First-principles data

lithium vanadium disulfide (No. 194), temperature: 300 | HSE06 (remark: without scattering by spins) | lattice thermal conductivity along the most conductive direction at room temperature from the Boltzmann transport equation with HSE06 12.24 W m-1 K-1 | average lattice thermal conductivity without isotope scattering at room temperature from the Boltzmann transport equation using HSE06 9.13 W m-1 K-1 | a-axis lattice thermal conductivity at room temperature (BTE, HSE06) 12.24 W m-1 K-1 | b-axis lattice thermal conductivity at room temperature (HSE06, phonon BTE) 12.24 W m-1 K-1 | κL,c (300 K, BTE, HSE06) 2.56 W m-1 K-1
gallium phosphide, temperature: 300 | HSE06+D3 | lattice thermal conductivity along the most conductive direction at room temperature from the Boltzmann transport equation with HSE06 127.25 W m-1 K-1 | average lattice thermal conductivity without isotope scattering at room temperature from the Boltzmann transport equation using HSE06 145.39 W m-1 K-1 | four-phonon scattering fraction for heat-carrying phonons at room temperature (BTE, HSE06) 18.0 % | Λ50 at room temperature (phonon BTE, HSE06) 892.0 nm | a-axis lattice thermal conductivity at room temperature (BTE, HSE06) 127.25 W m-1 K-1 | b-axis lattice thermal conductivity at room temperature (HSE06, phonon BTE) 127.25 W m-1 K-1 [experiment: thermal conductivity = 75.2 W/(m K) (cubic, 298 K)]
tantalum pentoxide (No. 15), temperature: 300 | HSE06 | lattice thermal conductivity along the most conductive direction at room temperature from the Boltzmann transport equation with HSE06 12.67 W m-1 K-1 | average lattice thermal conductivity without isotope scattering at room temperature from the Boltzmann transport equation using HSE06 9.15 W m-1 K-1 | four-phonon scattering fraction for heat-carrying phonons at room temperature (BTE, HSE06) 8.0 % | Λ50 at room temperature (phonon BTE, HSE06) 15.5 nm | a-axis lattice thermal conductivity at room temperature (BTE, HSE06) 12.67 W m-1 K-1 | b-axis lattice thermal conductivity at room temperature (HSE06, phonon BTE) 12.20 W m-1 K-1 [experiment: Ta2O5 (phase not stated): thermal conductivity = 0.2 W/(m K) (thin film coating, photothermal displacement)]
GaAlO3 (R3c), temperature: 300, grain: 20 | HSE06 | lattice thermal conductivity along the most conductive direction at room temperature from the Boltzmann transport equation with HSE06 18.72 W m-1 K-1 | average lattice thermal conductivity without isotope scattering at room temperature from the Boltzmann transport equation using HSE06 16.87 W m-1 K-1 | four-phonon scattering fraction for heat-carrying phonons at room temperature (BTE, HSE06) 3.6 % | Λ50 at room temperature (phonon BTE, HSE06) 80.9 nm | a-axis lattice thermal conductivity at room temperature (BTE, HSE06) 15.76 W m-1 K-1 | b-axis lattice thermal conductivity at room temperature (HSE06, phonon BTE) 15.76 W m-1 K-1
Mg5Ge2N6 (No. 51), temperature: 300 | HSE06 | lattice thermal conductivity along the most conductive direction at room temperature from the Boltzmann transport equation with HSE06 27.43 W m-1 K-1 | average lattice thermal conductivity without isotope scattering at room temperature from the Boltzmann transport equation using HSE06 14.91 W m-1 K-1 | four-phonon scattering fraction for heat-carrying phonons at room temperature (BTE, HSE06) 7.0 % | Λ50 at room temperature (phonon BTE, HSE06) 27.0 nm | a-axis lattice thermal conductivity at room temperature (BTE, HSE06) 7.45 W m-1 K-1 | b-axis lattice thermal conductivity at room temperature (HSE06, phonon BTE) 27.43 W m-1 K-1
ScHSe (P-6m2), temperature: 300, grain: 20 | HSE06 | lattice thermal conductivity along the most conductive direction at room temperature from the Boltzmann transport equation with HSE06 19.61 W m-1 K-1 | average lattice thermal conductivity without isotope scattering at room temperature from the Boltzmann transport equation using HSE06 20.88 W m-1 K-1 | four-phonon scattering fraction for heat-carrying phonons at room temperature (BTE, HSE06) 7.2 % | Λ50 at room temperature (phonon BTE, HSE06) 28.3 nm | a-axis lattice thermal conductivity at room temperature (BTE, HSE06) 17.48 W m-1 K-1 | b-axis lattice thermal conductivity at room temperature (HSE06, phonon BTE) 17.48 W m-1 K-1
zinc-blende MgSe (F-43m), temperature: 300 | HSE06 | lattice thermal conductivity along the most conductive direction at room temperature from the Boltzmann transport equation with HSE06 25.49 W m-1 K-1 | average lattice thermal conductivity without isotope scattering at room temperature from the Boltzmann transport equation using HSE06 28.03 W m-1 K-1 | four-phonon scattering fraction for heat-carrying phonons at room temperature (BTE, HSE06) 15.7 % | Λ50 at room temperature (phonon BTE, HSE06) 86.8 nm | a-axis lattice thermal conductivity at room temperature (BTE, HSE06) 25.49 W m-1 K-1 | b-axis lattice thermal conductivity at room temperature (HSE06, phonon BTE) 25.49 W m-1 K-1
PtSbAs (No. 29), temperature: 300 | HSE06 (remark: k-mesh untested) | lattice thermal conductivity along the most conductive direction at room temperature from the Boltzmann transport equation with HSE06 23.11 W m-1 K-1 | average lattice thermal conductivity without isotope scattering at room temperature from the Boltzmann transport equation using HSE06 22.84 W m-1 K-1 | a-axis lattice thermal conductivity at room temperature (BTE, HSE06) 22.64 W m-1 K-1 | b-axis lattice thermal conductivity at room temperature (HSE06, phonon BTE) 22.10 W m-1 K-1 | κL,c (300 K, BTE, HSE06) 23.11 W m-1 K-1
Mg4VO5 (No. 139), temperature: 300 | HSE06 (remark: without scattering by spins) | lattice thermal conductivity along the most conductive direction at room temperature from the Boltzmann transport equation with HSE06 34.43 W m-1 K-1 | average lattice thermal conductivity without isotope scattering at room temperature from the Boltzmann transport equation using HSE06 32.11 W m-1 K-1 | a-axis lattice thermal conductivity at room temperature (BTE, HSE06) 34.43 W m-1 K-1 | b-axis lattice thermal conductivity at room temperature (HSE06, phonon BTE) 34.43 W m-1 K-1 | κL,c (300 K, BTE, HSE06) 22.73 W m-1 K-1
orthorhombic magnesium germanium nitride, temperature: 300 | HSE06 | lattice thermal conductivity along the most conductive direction at room temperature from the Boltzmann transport equation with HSE06 71.05 W m-1 K-1 | average lattice thermal conductivity without isotope scattering at room temperature from the Boltzmann transport equation using HSE06 74.43 W m-1 K-1 | four-phonon scattering fraction for heat-carrying phonons at room temperature (BTE, HSE06) 1.9 % | Λ50 at room temperature (phonon BTE, HSE06) 289.3 nm | a-axis lattice thermal conductivity at room temperature (BTE, HSE06) 65.08 W m-1 K-1 | b-axis lattice thermal conductivity at room temperature (HSE06, phonon BTE) 66.29 W m-1 K-1
Mo2AsTe4 (No. 164), temperature: 300 | HSE06+D3 (remark: k-mesh untested) | lattice thermal conductivity along the most conductive direction at room temperature from the Boltzmann transport equation with HSE06 24.75 W m-1 K-1 | average lattice thermal conductivity without isotope scattering at room temperature from the Boltzmann transport equation using HSE06 18.33 W m-1 K-1 | a-axis lattice thermal conductivity at room temperature (BTE, HSE06) 24.75 W m-1 K-1 | b-axis lattice thermal conductivity at room temperature (HSE06, phonon BTE) 24.75 W m-1 K-1 | κL,c (300 K, BTE, HSE06) 1.92 W m-1 K-1
Mo2O3(PO4)2 (Fmm2), temperature: 300 | HSE06 | lattice thermal conductivity along the most conductive direction at room temperature from the Boltzmann transport equation with HSE06 3.87 W m-1 K-1 | average lattice thermal conductivity without isotope scattering at room temperature from the Boltzmann transport equation using HSE06 2.48 W m-1 K-1 | four-phonon scattering fraction for heat-carrying phonons at room temperature (BTE, HSE06) 32.0 % | Λ50 at room temperature (phonon BTE, HSE06) 3.1 nm | a-axis lattice thermal conductivity at room temperature (BTE, HSE06) 3.87 W m-1 K-1 | b-axis lattice thermal conductivity at room temperature (HSE06, phonon BTE) 1.86 W m-1 K-1
TlScTe2 (No. 166), temperature: 300 | HSE06 | lattice thermal conductivity along the most conductive direction at room temperature from the Boltzmann transport equation with HSE06 1.07 W m-1 K-1 | average lattice thermal conductivity without isotope scattering at room temperature from the Boltzmann transport equation using HSE06 0.95 W m-1 K-1 | four-phonon scattering fraction for heat-carrying phonons at room temperature (BTE, HSE06) 20.9 % | Λ50 at room temperature (phonon BTE, HSE06) 4.6 nm | a-axis lattice thermal conductivity at room temperature (BTE, HSE06) 1.07 W m-1 K-1 | b-axis lattice thermal conductivity at room temperature (HSE06, phonon BTE) 1.07 W m-1 K-1
SnONH (P21/m), temperature: 300 | HSE06+D3 | lattice thermal conductivity along the most conductive direction at room temperature from the Boltzmann transport equation with HSE06 52.73 W m-1 K-1 | average lattice thermal conductivity without isotope scattering at room temperature from the Boltzmann transport equation using HSE06 39.86 W m-1 K-1 | four-phonon scattering fraction for heat-carrying phonons at room temperature (BTE, HSE06) 3.3 % | Λ50 at room temperature (phonon BTE, HSE06) 147.7 nm | a-axis lattice thermal conductivity at room temperature (BTE, HSE06) 48.19 W m-1 K-1 | b-axis lattice thermal conductivity at room temperature (HSE06, phonon BTE) 52.73 W m-1 K-1
Li2YScC2 (R3m), temperature: 300 | HSE06 | lattice thermal conductivity along the most conductive direction at room temperature from the Boltzmann transport equation with HSE06 18.67 W m-1 K-1 | average lattice thermal conductivity without isotope scattering at room temperature from the Boltzmann transport equation using HSE06 18.16 W m-1 K-1 | four-phonon scattering fraction for heat-carrying phonons at room temperature (BTE, HSE06) 6.7 % | Λ50 at room temperature (phonon BTE, HSE06) 84.7 nm | a-axis lattice thermal conductivity at room temperature (BTE, HSE06) 18.67 W m-1 K-1 | b-axis lattice thermal conductivity at room temperature (HSE06, phonon BTE) 18.67 W m-1 K-1
cristobalite-type boron arsenate, temperature: 300 | HSE06 | lattice thermal conductivity along the most conductive direction at room temperature from the Boltzmann transport equation with HSE06 45.64 W m-1 K-1 | average lattice thermal conductivity without isotope scattering at room temperature from the Boltzmann transport equation using HSE06 42.43 W m-1 K-1 | four-phonon scattering fraction for heat-carrying phonons at room temperature (BTE, HSE06) 13.0 % | Λ50 at room temperature (phonon BTE, HSE06) 82.1 nm | a-axis lattice thermal conductivity at room temperature (BTE, HSE06) 45.64 W m-1 K-1 | b-axis lattice thermal conductivity at room temperature (HSE06, phonon BTE) 45.64 W m-1 K-1